Ba2B5O9(OH) (space group P21/c)
functional: r2SCAN
energy above hull: 0.0 meV/atom
cohesive energy: 6.39 eV/atom
density: 3.85 g/cm³